Q: What does r²SCAN+rVV10 give for BiPu₂Se₆Tl₃ (C2/m, no. 12)?
A: The formation energy per atom is -1.10 eV per atom.

Task: estimate the r²SCAN result for BaSn₃Y (Cmcm, no. 63).
Answer: formation energy per atom -0.67 eV per atom

Task: estimate the r²SCAN result for Ga₃N₃Nb₂Zr₄ (C2/c, no. 15).
Answer: formation energy per atom -1.13 eV per atom

Task: estimate the r²SCAN result for AlFeS₇Y₃ (P6₃, no. 173).
Answer: formation energy per atom -1.85 eV per atom

Q: What does r²SCAN+U+rVV10 give for Cl₆CsFeY (C2, no. 5)?
A: The formation energy per atom is -2.09 eV per atom.

Q: What does r²SCAN give for Cl₃F₅Pu₃ (P-62m, no. 189)?
A: The formation energy per atom is -3.40 eV per atom.

Q: What does r²SCAN+U give for Fe₂Mn₃O₂₄P₆Ti (P1, no. 1)?
A: The formation energy per atom is -2.35 eV per atom.

Task: estimate the r²SCAN+rVV10 result for BaBiGeIr (P4/nmm, no. 129).
Answer: formation energy per atom -0.65 eV per atom